First-principles data

With Boltzmann equation in the hybrid HSE06, we obtain for HfZrO4 (HZO) [I-4m2] (temperature: 300, grain: 20) a mean lattice thermal conductivity at 300 K by the Boltzmann equation in HSE06 of 15.96 W/(m K), a lattice thermal conductivity in its worst direction at 300 K by the Boltzmann equation in HSE06 of 8.22 W/(m K), a ratio of the best direction's lattice thermal conductivity to the worst's at 300 K by the Boltzmann equation in HSE06 of 2.41, a mean width of the phonons, as a share of their frequency, at 300 K by the Boltzmann equation in HSE06 of 1.60 %, a share of the lattice thermal conductivity that is tunnelling between modes at 300 K by the Boltzmann equation in HSE06 of 2.00 % and a mean lattice thermal conductivity in HSE06 at 300 K in grains of 20 nm of 6.4 W/(m K).
With r2SCAN, we obtain for Ta13Nb2 [P42/mnm] a magnetic moment of 0.00 μB per atom.
Calculations on YAu8Sc7S16 [Pm] with r2SCANh yield an electronic permittivity of 7.63 and a lowest optical vibration at Γ of 38 cm⁻¹.
Calculations on YScO2(O2) [Cm] with r2SCAN+rVV10 yield a volume of 11.6 Å³ per atom.
With r2SCAN, we obtain for Sr5Ru2O9 [I4/mmm] (remark: the magnetic order is undecided) a largest atomic moment of 1.08 μB, a magnetisation of 0.00 T, a size of the spin polarisation at Fermi level of 0.00 % and a lead of parallel spins over the best other order of -1 meV per magnetic atom.
With r2SCAN, from the optical spectrum, we obtain for CsNdCuTe3 [Cmc21] a plasma energy of the free electrons of 1.56 eV.
Calculations on WRe [P4/nmm] with PBEsol yield a bulk modulus of 343 GPa.
With r2SCAN, we obtain for Ti4V4Fe15Si9 [R3m] a volume of 11.1 Å³ per atom.
With r2SCAN, we obtain for Eu2Ag7Zn2In8 [C2/m] a density of 8.64 g/cm³, an energy above competing phases of 39 meV/atom, a cohesive energy of 2.68 eV/atom and a states at Fermi level of 0.36 per eV per atom.
With anisotropic Eliashberg theory in r2SCAN, we obtain for Sc4S3 [R-3m] (spin-orbit: if heavy) a superconducting temperature by anisotropic Eliashberg theory in r2SCAN, with any correction for spin-orbit coupling of 0.1 K.
Measurements on HgAl2Te4 (I-4) find a density of 5.81 g/cm³ (defect chalcopyrite, structure assignment marked uncertain). Calculations on HgAl2Te4 [I-4] with HSEsol yield a calculated least direct gap of 1.96 eV, a calculated band gap with spin-orbit coupling of 1.63 eV, a density of 5.76 g/cm³ and an energy above competing phases of -27 meV/atom.
Calculations on Nb2VO4 [Pnnm] with r2SCAN+U yield a bulk modulus of 181 GPa.
With HSE06, we obtain for CsGaBi2Sb2 [Pnma] a calculated band gap of 0.57 eV.
With r2SCAN, we obtain for the BaSr7Ga4Nb4O24 (100) surface [P-43m] a surface energy of 1.24 J/m².
Calculations on Zn4B6O13 [I-43m] with r2SCAN yield a magnetic moment of 0.00 μB per atom.
With r2SCAN+rVV10, we obtain for ZnIn3N4 [P-43m] a plasma frequency along a of 3.17 eV, a plasma frequency along b of 3.17 eV, a plasma frequency along c of 3.17 eV and a highest plasma frequency of any direction of 3.17 eV.
Calculations on LuTe3 [Cmcm] with r2SCAN yield a volume of 30.0 Å³ per atom.
With r2SCAN with independent particles and r2SCANh's gap, where absorption reaches 1 per μm, we obtain for HgZn5Si6As12 [I-4] (gap: own, wavelength: 800, thickness: 500) a photon energy at which absorption reaches 1 per μm of 2.03 eV.
Calculations on GaSi2PO2N4 [I-42d] with r2SCAN yield a density of 3.68 g/cm³, an energy above competing phases of 84 meV/atom and a cohesive energy of 5.42 eV/atom.
With r2SCAN, with independent particles, we obtain for MoGaSi [Fdd2] a film's extinction coefficient k at 365 nm of 1.76 and a film's refractive index n at 365 nm of 3.82.
With r2SCAN, we obtain for the Ca2GaAlO5 (010) surface [Ima2] a surface energy of 1.42 J/m².
Calculations on BaMgCdAs2 [P4/nmm] with HSE06+D3 yield a calculated band gap of 0.89 eV.
Calculations on K5NaNi4O8 [Amm2] (temperature: 300) with Boltzmann equation in PET-OMat, on a structure that the potential relaxed and DFT didn't yield a mean lattice thermal conductivity at 300 K by the Boltzmann equation in a learned potential of 2.34 W/(m K), a lattice thermal conductivity in its best direction at 300 K by the Boltzmann equation in a learned potential of 3.48 W/(m K), a lattice thermal conductivity in its worst direction at 300 K by the Boltzmann equation in a learned potential of 1.40 W/(m K), a ratio of the best direction's lattice thermal conductivity to the worst's at 300 K by the Boltzmann equation in a learned potential of 2.48, a mean lattice thermal conductivity with one isotope of each element at 300 K by the Boltzmann equation in a learned potential of 2.36 W/(m K) and a mean width of the phonons, as a share of their frequency, at 300 K by the Boltzmann equation in a learned potential of 2.83 %.
With r2SCAN, we obtain for AlB3O6 (aluminum metaborate) [P63/m] a formation energy of -2.71 eV per atom.